First-principles data

[DFT (PBEsol)] La4Cu3Ge in #25, +1.6% (001) biaxial strain: longest distance from La to its first shell of neighbours = 3.173 Å, strain normal to the (001) plane = -2.631 %
[r2SCAN meta-GGA] La4CuIn3 in #25: longest distance from La to its first shell of neighbours = 3.989 Å